First-principles data

Fe6In2N (Fm-3m) | PBEsol | density: 9.053 g/cm³ | mean distance to the nearest neighbour: 2.095 Å | lattice constant a: 7.516 Å | mean distance from the Fe site to its first shell of neighbours: 1.934 Å
Zr2Pt6B (Fm-3m) | r²SCAN | density: 16.04 g/cm³ | mean distance to the nearest neighbour: 2.313 Å | lattice constant a: 8.265 Å | mean distance from the Zr site to its 12 nearest neighbours: 2.923 Å
rhombohedral ZnLuPTe (R-3m, No. 166) | r²SCAN+D3(BJ) | density: 6.875 g/cm³ | mean distance to the nearest neighbour: 2.663 Å | lattice constant a: 4.052 Å | lattice constant c: 40.65 Å | mean distance from the Lu site to its 6 nearest neighbours: 2.911 Å
Ge2TiCl7F (Cm) | r²SCAN+rVV10 | density: 2.867 g/cm³ | mean distance to the nearest neighbour: 2.242 Å | lattice constant a: 11.14 Å | lattice constant b: 8.561 Å | lattice constant c: 5.951 Å | β of the conventional cell: 110.0 °
BeMn2Se2Te (P3m1) | PBEsol (remark: not the ground state) | density: 4.685 g/cm³ | mean distance to the nearest neighbour: 2.409 Å | lattice constant a: 4.062 Å | lattice constant c: 10.03 Å | mean distance from the Mn site to its 4 nearest neighbours: 2.536 Å
CaWAs3 (C2/m) | r²SCAN | density: 5.883 g/cm³ | mean distance to the nearest neighbour: 2.564 Å | lattice constant a: 16.16 Å | lattice constant b: 4.375 Å | lattice constant c: 7.436 Å | β of the conventional cell: 105.5 °
tetragonal MoZr2Li (P4/mmm, No. 123) | r²SCAN | density: 5.838 g/cm³ | mean distance to the nearest neighbour: 2.911 Å | lattice constant a: 3.357 Å | lattice constant c: 7.202 Å | mean distance from the Li site to its 14 nearest neighbours: 3.265 Å
SnSc6Te10 (R-3m) | r²SCAN+D3(BJ) | density: 5.393 g/cm³ | mean distance to the nearest neighbour: 2.901 Å | lattice constant a: 4.157 Å | lattice constant c: 102.7 Å | mean distance from the Sc site to its 6 nearest neighbours: 2.943 Å
trigonal Hg3Be3SeTe5 (P3m1, No. 156) | PBEsol | density: 6.875 g/cm³ | mean distance to the nearest neighbour: 2.506 Å | lattice constant a: 4.203 Å | lattice constant c: 21.25 Å | mean distance from the Hg site to its 4 nearest neighbours: 2.734 Å
orthorhombic BeHg3S2Se2 (Cmm2, No. 35) | r²SCAN | density: 7.128 g/cm³ | mean distance to the nearest neighbour: 2.335 Å | lattice constant a: 8.126 Å | lattice constant b: 8.267 Å | lattice constant c: 5.776 Å | mean distance from the Be site to its 4 nearest neighbours: 2.207 Å
orthorhombic bromine (Br) (Immm, No. 71) | r²SCAN+D3(BJ) | density: 4.477 g/cm³ | mean distance to the nearest neighbour: 2.598 Å | lattice constant a: 2.598 Å | lattice constant b: 3.295 Å | lattice constant c: 6.925 Å | shortest distance from Br to another atom: 2.598 Å; vs expt.: Br (solid, Cmce): density 4.1 g/cm³ (solidified)
La3RhPd2Ga3 (P-62m) | r²SCAN | density: 8.106 g/cm³ | mean distance to the nearest neighbour: 2.824 Å | lattice constant a: 7.238 Å | lattice constant c: 4.252 Å | mean distance from the La site to its 13 nearest neighbours: 3.300 Å
rhombohedral Pb2RuCaO6 (R-3, No. 148), R-3 order with 50% unlike pairs | r²SCAN | density: 7.776 g/cm³ | mean distance to the nearest neighbour: 2.081 Å | lattice constant a: 5.936 Å | lattice constant c: 27.36 Å
orthorhombic Ga5Al2N4As3 (Imm2, No. 44) | r²SCAN+rVV10 | density: 5.290 g/cm³ | mean distance to the nearest neighbour: 2.082 Å | lattice constant a: 3.508 Å | lattice constant b: 3.552 Å | lattice constant c: 34.44 Å | mean distance from the Ga site to its 2 nearest neighbours: 2.040 Å
tetragonal NiNb5 (P4/mmm, No. 123) | r²SCAN | density: 8.641 g/cm³ | mean distance to the nearest neighbour: 2.775 Å | lattice constant a: 3.283 Å | lattice constant c: 9.330 Å | mean distance from the Ni site to its 8 nearest neighbours: 2.724 Å
orthorhombic Cu4AuRu (Pmmm, No. 47) | PBEsol | density: 12.00 g/cm³ | mean distance to the nearest neighbour: 2.577 Å | lattice constant a: 2.599 Å | lattice constant b: 3.635 Å | lattice constant c: 8.087 Å | mean distance from the Ru site to its 12 nearest neighbours: 2.596 Å
trigonal Pt2Nb2Se5Te3 (P3m1, No. 156) | rVV10 | density: 7.590 g/cm³ | mean distance to the nearest neighbour: 2.676 Å | lattice constant a: 3.774 Å | lattice constant c: 24.01 Å | mean distance from the Nb site to its 6 nearest neighbours: 2.767 Å
tetragonal IrVGe (P-42m, No. 111) | r²SCAN | density: 10.59 g/cm³ | mean distance to the nearest neighbour: 2.501 Å | lattice constant a: 5.898 Å | lattice constant c: 5.692 Å | mean distance from the V site to its first shell of neighbours: 2.614 Å
tetragonal InNi4Lu2Si3 (P-4m2, No. 115) | r²SCAN | density: 8.517 g/cm³ | mean distance to the nearest neighbour: 2.442 Å | lattice constant a: 3.938 Å | lattice constant c: 9.854 Å | mean distance from the Lu site to its 17 nearest neighbours: 3.103 Å
BaB2O3F2 (P31m) | r²SCAN+rVV10 | density: 4.756 g/cm³ | mean distance to the nearest neighbour: 1.627 Å | lattice constant a: 4.550 Å | lattice constant c: 4.770 Å | mean distance from the Ba site to its 3 nearest neighbours: 2.705 Å
tetragonal Sb8O8Te3S (P4/mmm, No. 123) | PBEsol | density: 7.153 g/cm³ | mean distance to the nearest neighbour: 2.453 Å | lattice constant a: 5.404 Å | lattice constant c: 12.06 Å | mean distance from the Sb site to its 4 nearest neighbours: 2.258 Å
tetragonal FeRhZr4 (I422, No. 97) | r²SCAN | density: 7.462 g/cm³ | mean distance to the nearest neighbour: 2.751 Å | lattice constant a: 6.361 Å | lattice constant c: 5.760 Å | mean distance from the Fe site to its 10 nearest neighbours: 2.777 Å
Zr3NbCN3 (P4/mmm) | r²SCAN | density: 7.329 g/cm³ | mean distance to the nearest neighbour: 2.268 Å | lattice constant a: 4.583 Å | lattice constant c: 4.536 Å | mean distance from the Nb site to its 6 nearest neighbours: 2.284 Å
trigonal CoRu7Nb2 (P3m1, No. 156) | r²SCAN | density: 11.20 g/cm³ | mean distance to the nearest neighbour: 2.631 Å | lattice constant a: 2.734 Å | lattice constant c: 21.82 Å | mean distance from the Nb site to its 12 nearest neighbours: 2.775 Å